{"compound": "amorphous InGaZnO4 (cooled at 3 K/ps)", "system": "Ga atom (bonded to 4 O; 3.51 Å from the defect) at an O vacancy (charge 0; the missing O was bonded to 2 In and 1 Zn; nearest metals In at 1.8 Å, In at 1.9 Å, Zn at 2.0 Å, Ga at 3.0 Å and Zn at 3.4 Å)", "method": "HSE06 on r2SCAN geometries", "remark": "such values missed their lab check; a learned potential made the glass", "C_Q(⁷¹Ga) [MHz]": -25.0}
{"compound": "amorphous InGaZnO_x (In/Ga/Zn molar ratio 1/1/4)", "system": "Ga atom (bonded to 4 O; 3.83 Å from the defect) at an O vacancy holding one H (charge -1; as H on metal; the missing O was bonded to 4 Zn; nearest metals Zn at 1.5 Å, Zn at 1.7 Å, In at 2.1 Å, Zn at 2.7 Å and Zn at 3.3 Å)", "method": "HSE06 on r2SCAN geometries", "remark": "such values missed their lab check; a learned potential made the glass; it may ionize in a larger cell; metals trap two of the electrons, and in HSE06 such forms are almost never as stable as charge +1", "C_Q(⁷¹Ga) [MHz]": -14.9}
{"compound": "amorphous InGaZnO_x (In/Ga/Zn molar ratio 1/3/2)", "system": "Ga atom (bonded to 4 O at 1.81 to 1.91 Å), defect-free, melt-quenched sample 1", "method": "HSE06 on r2SCAN geometries", "remark": "such values missed their lab check; a learned potential made the glass", "C_Q(⁷¹Ga) [MHz]": -22.9}
{"compound": "amorphous Ga-Zn oxide (Ga:Zn = 5:1)", "system": "Ga atom (bonded to 4 O; 3.45 Å from the defect) at an O vacancy (charge +2; the missing O was bonded to 3 Ga and 1 Zn; nearest metals Ga at 1.9 Å, Zn at 2.4 Å, Ga at 2.4 Å, Ga at 2.5 Å and Ga at 3.2 Å)", "method": "LAK on r2SCAN geometries", "remark": "such values missed their lab check; a learned potential made the glass", "C_Q(⁷¹Ga) [MHz]": 13.2}
{"compound": "Ga2O3 (amorphous)", "system": "Ga atom (bonded to 5 O at 1.88 to 1.99 Å), defect-free, melt-quenched sample 4", "method": "HSE06 on r2SCAN geometries", "remark": "such values missed their lab check; a learned potential made the glass", "C_Q(⁷¹Ga) [MHz]": 15.3}
{"compound": "amorphous indium gallium oxide with an atomic In:Ga ratio of 1:2", "system": "Ga atom (bonded to 4 O; 3.42 Å from the defect) at an O vacancy holding one H (charge -1; as H on metal; the missing O was bonded to 2 In and 1 Ga; nearest metals Ga at 1.5 Å, In at 2.0 Å, In at 2.4 Å, Ga at 3.0 Å and Ga at 3.4 Å)", "method": "HSE06 on r2SCAN geometries", "remark": "such values missed their lab check; a learned potential made the glass; metals trap two of the electrons, and in HSE06 such forms are almost never as stable as charge +1", "C_Q(⁷¹Ga) [MHz]": -19.9}